Simulation summary

the interface of β-Ga₂O₃ with β-(InₓGa₁₋ₓ)₂O₃ (x = 0.125) on a (001) β-In₀.₂₅Ga₁.₇₅O₃ substrate was studied in a dielectric-dependent hybrid+SOC (remark: this method failed a lab check: barrier for holes), where its hole barrier from β-Ga₂O₃ into β-In₀.₂₅Ga₁.₇₅O₃ equals 0.046 eV.
the VN(100)/monoclinic ZrO₂(110) interface was studied in r²SCAN+rVV10 with HSE06 band edges (remark: this method failed a lab check: a barrier's change between two metals on one substrate), where its φBn equals 1.51 eV and its φBp equals 3.69 eV.
Cu(001) on V₂C(111) was studied in r²SCAN+rVV10, where its interfacial work of separation equals 3.31 J/m2, its W_adh (upper limit 2 × metal surface energy) equals 3.31 J/m2, its wetting angle equals 50 ° and its equilibrium interfacial distance d0 equals 1.22 Å.
the Nb(110)/LuVO₄(110) interface was studied in r²SCAN+rVV10 with HSE06 band edges (remark: this method failed a lab check: a barrier's change between two metals on one substrate), where its φBn equals 0.49 eV and its φBp equals 3.93 eV.
the CdTe(110)/MoSi₂ interface was studied in r2SCAN, where its interface energy equals 2.25 J/m2.
Within r²SCAN+rVV10, SnO₂(100)/CaO(100) is found to have an interfacial work of separation of 0.52 J/m2, a closest atomic contact across the interface of 2.60 Å and an interfacial dipole of 1.56 eV.
Fe₃Ir on a HfO₂ substrate was studied in r²SCAN with HSE06 band edges (remark: a learned potential made the glass; doubtful), where its φBp equals 3.507 eV.
Within r²SCAN with hybrid band edges, an Al₀.₅Ta₀.₅O₁.₄₅N₀.₃₆ gate dielectric on GaN (remark: a learned potential made the glass; this method failed a lab check: barrier for electrons) is found to have an electron injection barrier of 1.234 eV.